DFT results

r²SCAN+rVV10 gives Mg/Ta co-substituted Pca2₁ ZrO₂ (Mg on 6.25% of cation sites, Ta on 12.5% of cation sites) (stress-free, one quasi-random Zr26Ta4Mg2O64 cell, lowest unconstrained path found for polarization reversal in 32 formula units) (remark: not checked against measurements) a switching barrier E_b of 32.8 meV per formula unit.
r²SCAN+rVV10 gives a parallel bilayer of GaSe-type InS on SnSe2 with its upper layer shifted 5/12 of the cell's long diagonal from AbC CaaC stacking (sites lettered from the bottom, anions in capitals, strained to a common lattice, AbC AbbA is at 1/3) (remark: not checked against measurements) an energy relative to AbC AbbA stacking of 9.87 meV per unit cell, a perpendicular distance between facing atomic planes of neighbouring layers of 3.153 Å and a potential step (top vacuum minus bottom vacuum) of 7.5 mV.
r²SCAN with HSE06 band edges + a polaron self-interaction correction predicts that the Sr_Al defect in YAG (YAG) (space group Ia-3d, No. 230) (on the 16a site with 6 O neighbours at a mean 1.92 Å) (remark: a charge may not be stable; such peaks were too low in GaN; this method missed its lab check on levels) has a vertical emission energy for radiative electron capture by the 0 state of 3.48 eV.
rev-vdW-DF2 gives CH₃N(CH₂)CH₂CH₂N(CH₃)CH₃ on Al/Co-terminated CoAl(110) with 2.2 preadsorbed I atoms/nm² (0.91 nm² cell) (remark: this method missed its lab check on clean surfaces) a formation energy relative to CH₄(g), NH₃(g) and H₂(g) of 4.64 eV and a ΔE_ads relative to the clean surface (positive = weaker adsorption) of -0.06 eV.
harmonic transition-state theory on RPBE//rev-vdW-DF2 predicts that the reaction AlH(CH3)2* → AlH(CH3)* + CH3* on Al-terminated Al3Ta(110) precovered with 7.2 Br per nm² (1.4 nm² cell) (remark: the surface itself rearranges; the layer rearranges into a lower form than its reference; the layer has a lower arrangement that the search missed; counts from the reactant's rearranged layer; the top may be too high, as its layer is in a higher form than the reactant's; may include a further rebuilding of the surface) has a decadic logarithm of the forward rate coefficient in s⁻¹ at 200 °C of 0.7, a decadic logarithm of the forward rate coefficient in s⁻¹ at 300 °C of 2.6 and a decadic logarithm of the forward rate coefficient in s⁻¹ at 400 °C of 3.9.
B3LYP-D4/C-PCM predicts that the third intermediate in the aqueous cleavage of the Ge-O bond of Ge(GeH3)(OH)2-OGeH3 (a cluster model of germanium's native oxide) by HF (3 further explicit waters, etchant at 1 mol/L, associative path; at this point: adduct) has an internuclear distance of the scissile Ge–O bond to the leaving group of 2.085 Å, a Ge–F bond distance (new bond) of 1.891 Å and a bond angle between the newly attached and departing groups of 173 deg.
r2SCAN meta-GGA predicts that B interstitial at the Σ5 (310)[001] symmetric tilt GB in fcc Cu (one B atom per 0.20 nm² of boundary, pulled along its normal at 0 K with the lateral lattice held, 40-site bicrystal 3.6 Å across at its narrowest with boundaries 12 Å apart, strain counted from the clean bicrystal's length) has a length of the Cu–Cu bond that lengthens most under the load, at 0% strain of 2.87 Å and a largest void radius at 0% strain (measured to the nearest nucleus) of 1.8 Å.
LC-ωPBE-D3(BJ)/SMD//B3LYP-D4 predicts that the aqueous cleavage of the Si-H bond of SiH-H on an edge of a ten-atom cage cut from silicon and capped with H, as on a (100) face (a cluster model of silicon) by OH⁻ with N(CH3)4⁺ (3 further explicit waters, etchant at 1 mol/L, its parts already together, associative path) (remark: this method missed its lab check; in ωB97M-V/SMD it lies below a neighboring minimum, so is no barrier from that side) has a Gibbs free energy of TS3 (H transfer) relative to the separated reactants at 25 °C of 47.8 kJ/mol.